Calculated properties

gas-phase reaction TiCl3(OtBu) → TiCl3(OH) + Me2C=CH2 by transition-state theory on ωB97M(2)//PBE0-D3(BJ) (remark: not checked against measurements) => log10 of the high-pressure-limit unimolecular rate constant k∞ in s⁻¹ at 300 °C -0.1, log10 of the high-pressure-limit unimolecular rate constant k∞ in s⁻¹ at 400 °C 2.0
AlSc in Pm-3m, no. 221, Pd diffusion via vacancies, occupying the Sc lattice site, associated with a missing Sc atom by optB86b-vdW on r²SCAN geometries (remark: not checked against measurements; the whole cell distorts, so it may depend on the cell's size; an upper bound; activation energies built on it missed their lab check) => activation energy for migration in three dimensions 1.52 eV, highest transition-state energy among the impurity hops, referenced to the ground-state impurity–vacancy complex 1.52 eV